First-principles data

Within r²SCAN, interstitial C at the hcp Ru (12 -10 -2 3)/(-4 -6 10 13) asymmetric 53° boundary (site ranked 37 of 123 from the most stable by a learned potential, 0.77 solute atoms per nm²) is found to have a minimum C-Ru distance of 1.91 Å, a Q$_{Bader}$ of solute C of -0.78 e and a Voronoi cell volume of the C solute of 9.9 Å^3.